Computed values

Calculations on Pd6SnPb (space group Fm-3m, no. 225) (1/1 SL) with DFT-LDA (remark: doubtful: the k-mesh, or the interpolation on it, may be too coarse) yield an electronic DOS in a window of about ±0.4 eV centered on the Fermi energy of 0.452 states/eV per atom.
Calculations on Ti6SnGeN2 (space group Amm2, no. 38) (1/1 SL) with HISS+SOC yield an electronic DOS in a window of about ±0.4 eV centered on the Fermi energy of 0.418 states/eV per atom.
With MACE-MPA-0 (machine-learned potential), we obtain for Ag2AlGaO4 (space group P-3m1, no. 164) (3/3 SL) a bulk elastic modulus of 147 GPa.
Calculations on Tl2Ag2SeS (space group P4mm, no. 99) (1/1 SL) with DFT (PBEsol) yield a ΔH_f of -0.19 eV per atom.
With DFT (r2SCAN), we obtain for CsAg2I2Br (space group Cmcm) a calculated density of 4.741 g/cm^3, a mean NN distance of 2.987 angstrom, a length of lattice vector a of 11.41 angstrom, a lattice parameter b of 14.27 angstrom, a lattice constant c of 5.869 angstrom and an average distance from I to its 2 nearest neighbors of 2.796 angstrom.
With r2SCAN+rVV10, we obtain for La2FeRuGe2 (space group P-4m2, no. 115) (1/1 SL) a ΔH_f of -0.53 eV per atom.
Calculations on HfCrCu6 (space group P4/mmm, no. 123) (1/1 SL) with vdW-DF-cx yield an electronic DOS in a window of about ±0.4 eV centered on the Fermi energy of 0.699 states/eV per atom, a spin polarisation near the Fermi level of -5.24 % and a maximum atom-resolved spin moment of 3.479 μ_B.
Calculations on NbRuIrCu (space group Pmmm, no. 47) with PET-MAD-S 1.6 (machine-learned potential) yield an average volume per atom of 14.3 Å^3/atom.
With r2SCAN+D3(BJ), we obtain for a sheet of BSe (two layers, turned 180°, Se over B) an ionization potential (IP) of 5.57 eV.
With MS2, we obtain for cesium dichlorobromide (space group R-3m, no. 166) a hole effective mass m_h* harmonically averaged over directions of 2.954 m_0.
Calculations on MnCoPt2 (space group P4/mmm, no. 123) with DFT (PBEsol) (remark: not the ground state) yield an average volume per atom of 13.3 Å^3/atom.
With DFT (PBEsol), we obtain for YNi2SiGe (space group P4/nmm, no. 129) (1/1 SL) a bulk elastic modulus of 145 GPa.